| Crystal | Symmetry | Theory | Remark | ΔE_mix vs. Fm-3m KF and Fm-3m RbF [meV/atom] |
|---|---|---|---|---|
| monoclinic Rb2KF3 | C2/c | r²SCAN | - | 6.466 |
| monoclinic KRb5F6 | C2/m | HSEsol | doubtful: it includes the strain energy of another functional's geometry | 3.404 |